DFT results

Calculations on Cd4SrSe2S3 (No. 71) with PET-OMAD-S (machine-learned potential) yield a bulk modulus K of 66 GPa.
With PET-OMat-S+D3(BJ) (machine-learned potential), we obtain for Nb2AsP (No. 7) (sheared by +1.8% between the [100] and [010] axes) an energy relative to the unstrained structure of 1.164 meV atom⁻¹ and a shear stress σ_s of 1.248 GPa.